First-principles data

| Crystal | Symmetry | Case | Theory | Remark | Result |
|---|---|---|---|---|---|
| BaSeS₃ | No. 11 | - | PBEsol | - | volume per atom 25.9 Å³/atom |
| Co3NiSi8 | Pmmm | - | revTPSS | - | mean density of states in a window of roughly ±0.4 eV centred on E_F 0.248 states/eV per atom |
| Co₅NiP₃ | No. 38 | - | PBE | - | volume per atom 10.7 Å³/atom |
| SnSi₇C₈ | No. 8 | neutral vacant C site (Va_C) (site 5 of 8), relative to the pure elements, supercell of 32 atoms | optB88-vdW | doubtful: it includes the strain energy of another functional's geometry | E_f 4.40 eV |
| Th2SbN2 | I4/mmm | Bi substituting for Sb, under -2% of biaxial strain in the (001) plane, 1 in 5 | PBEsol | - | mean density of states in a window of roughly ±0.4 eV centred on E_F 0.223 states/eV per atom |
| GeCo | Pm-3m | (110) surface, 8.3 Å film | PBE | - | mean density of states in a window of roughly ±0.2 eV centred on E_F 0.760 states/eV per atom; electron spin polarization in an energy window around E_F -0.13 %; max. atomic spin moment m_s 0.719 Bohr magnetons |
| TiWO₅(100) surface | No. 31 | 9.5 Å thick layer | PBE | - | IP 6.58 eV |
| B2 TiZn(110) surface | - | 11.0 Å thick layer | PBEsol | - | mean nearest-neighbour (NN) spacing 2.683 Å; geometric slab thickness excluding atomic radii 8.800 Å; minimum interatomic distance 2.683 Å |
| Sc₂AlGa₃N₆ | No. 12 | - | SevenNet-l3i5 (machine-learned potential) | - | volume per atom 10.2 Å³/atom |
| GaAlN2 | P3m1 | (11-20) surface, 9.4 Å film | LDA | doubtful: it includes the strain energy of another functional's geometry | surface energy 2.29 J m⁻² |
| LiGeSi | No. 160 | - | r2SCAN+D3(BJ)-ATM | doubtful: it includes the strain energy of another functional's geometry | ΔH_f -0.06 eV per atom |
| Na₂TaNbO₆ | No. 83 | - | optB86b-vdW | doubtful: it includes the strain energy of another functional's geometry | ΔH_f -2.78 eV per atom |
| Nb₃CN₂ | No. 71 | - | PBEsol | - | mean density of states in a window of roughly ±0.2 eV centred on E_F 0.412 states/eV per atom |
| Al₂PSb | No. 46 | As substitutional on P (As_P) (site 2 of 2), 1/8 substitution | PBE | - | substitutional energy 0.14 eV |
| magnesium telluride | - | (112̄0) slab, approximately 9 Å thick, with Se on the outermost Te sites | HSE06 | - | E_vac − E_CBM 3.13 eV |
| aluminum chloride | No. 12 | two-dimensional crystal, 2L | LDA | - | IP 7.97 eV |